First-principles data

formula & case & functional & remark & result \\
\hline
Si & native Si interstitial, total magnetic moment 1 μB for q = +1 and 0 μB for q = 0, metastable configuration at q = +1 & DD-r2SCAN & one charge is never the lowest (negative U); such values missed their lab check & Franck–Condon relaxation energy in charge state +1 after a vertical transition from charge state 0 0.35 eV; Franck–Condon relaxation energy in charge state 0 after a vertical transition from charge state +1 0.44 eV \\
InP & Re substituting for In, spin magnetic moments of 2 and 1 μB in charge states +2 and +1, respectively & HSE06 & such values missed their lab check & Franck–Condon relaxation energy in charge state +2 after a vertical transition from charge state +1 0.11 eV; electron–phonon coupling strength (Huang–Rhys factor) in charge state +2, from the geometry of charge state +1 5.3; accepting-mode phonon energy ħΩ for charge state +2, along the +2/+1 configuration coordinate 17 meV; Franck–Condon relaxation energy in charge state +1 after a vertical transition from charge state +2 0.11 eV; electron–phonon coupling strength (Huang–Rhys factor) in charge state +1, from the geometry of charge state +2 5.3; accepting-mode phonon energy ħΩ for charge state +1, along the +2/+1 configuration coordinate 18 meV \\